Calculated properties

1. Mg2CdZn2Se5 in R3m: r²SCAN+D3(BJ)-ATM calculated smallest direct gap 1.737 eV